{"compound": "monoclinic hafnium dioxide", "space_group": "No. 14", "system": "substitutional N impurity at the O site paired with a Cu interstitial, charge +1, spin 1/2, on the O site with 3 Hf at a mean 2.08 Å, about C1 symmetry, nucleus: O with 1 Cu at 1.94 Å and 3 Hf at 2.13 to 2.19 Å, 1.94 Å from the atom with the most spin", "method": "HSE06", "isotropic ¹⁷O hyperfine coupling a [MHz]": -24.5, "axial ¹⁷O hyperfine coupling b (A∥ = a + 2b) [MHz]": -11.5, "quadrupole coupling eQVzz/h of ¹⁷O [MHz]": -2.89, "field-gradient asymmetry η": 0.50, "net spin on the atom (in its Voronoi cell) [electrons]": 0.060, "net s spin on the atom (in its PAW sphere) [electrons]": 0.003}
{"compound": "bixbyite yttrium(III) oxide", "system": "substitutional Zn impurity at the Y site, charge +1, spin 1, on the Y site with 6 O at a mean 2.28 Å, about C2 symmetry, nucleus: O with 4 Y at 2.24 to 2.38 Å, 2.8 Å from the atom with the most spin, mean of 2 alike", "method": "DD-PBE0 on HSE06 geometries", "remark": "a lower, rearranged state exists", "isotropic ¹⁷O hyperfine coupling a [MHz]": -6.62, "axial ¹⁷O hyperfine coupling b (A∥ = a + 2b) [MHz]": -5.76, "net spin on the atom (in its Voronoi cell) [electrons]": 0.065}